Simulation summary

HSE06 hybrid DFT run on La2CoPtO6 (P21/c), neutral H interstitial, 40-atom cell finished: calculated largest gap near EF = 0.931 eV, calculated energy of the lowest unoccupied state relative to the highest occupied state = 0.931 eV, total spin magnetic moment of the cell = 11 μB, maximum local spin moment = 2.643 μB
DFT-LDA run on ZrTiSn, film with its surfaces parallel to the (001) planes, around 8 Å in thickness, indices relative to the ordered structure's axes, outermost Sn exchanged for Pb finished: electron work function = 3.83 eV